Computed values

Task: estimate the GGA-PBEsol result for polar orthorhombic (Pca21) Hf0.5Zr0.5O2 with Ce on 12.5% of the cation sites ((111) film at -2% biaxial strain, one quasi-random Hf14Zr14Ce4O64 cell, uniform polarization reversal with oxygen crossing the cation planes, through Pbcm) (remark: not checked against measurements).
Answer: ferroelectric switching barrier 138.7 meV per formula unit, ΔE between final and initial polarization states, E_final − E_initial, with dopants kept on their original sites 8.2 meV per formula unit and spontaneous polarization P_s (half the switched charge along c) 70.2 μC cm⁻²

Q: What does LDA give for vacancy-compensated Zn-doped Pca2₁ Hf0.5Zr0.5O2, Zn on 3.12% of cation sites and vacancies on 1.56% of O sites ((111) layer, +2% biaxial strain, one quasi-random Zr16Hf15ZnO63 structure, lowest polarization-inversion path found with no constraint on the path, 32 formula units) (remark: not checked against measurements)?
A: The ferroelectric switching barrier is 17.0 meV per formula unit.

Task: estimate the GGA-PBEsol result for wurtzite Al0.75Sc0.25N with As on 4.17% of the anion sites (stress-free, one quasi-random Al36Sc12N46As2 cell, lowest unconstrained path found for polarization reversal in 48 formula units) (remark: not checked against measurements).
Answer: ferroelectric switching barrier 76.5 meV per formula unit

Task: estimate the GGA-PBEsol result for (Mg, Ti)-codoped w-AlN with Mg on 8.33% and Ti on 8.33% of cation sites ((0001) layer, +2% biaxial strain, one quasi-random Al40Mg4Ti4N48 structure, lowest polarization-inversion path found with no constraint on the path, 48 formula units) (remark: not checked against measurements).
Answer: ferroelectric switching barrier 68.7 meV per formula unit